Crystal	Symmetry	Theory	Remark	Result
Cd3SnTe4	Pm-3m	DFT (LDA)	-	theoretical electronic band gap 0.00 eV
ZnSc3AsTe4	P1	AK13	doubtful	CBM effective mass 3.70 m_0